First-principles data

Q: What does r2SCAN give for chlorine interstitial migration in HfN (hafnium mononitride) (Fm-3m) (between jumps Cl replaces a lattice N and forces it out, taken at the rate-limiting saddle for 3D migration, where Cl adjoins 4 N and 4 Hf and host N lies off the regular sites)?
A: The closest Cl-N contact is 2.23 Å, the closest Cl-Hf contact is 2.24 Å, the Cl offset from the closest perfect-lattice N position (a vacancy) is 1.29 Å and the Cl jump distance is 1.55 Å.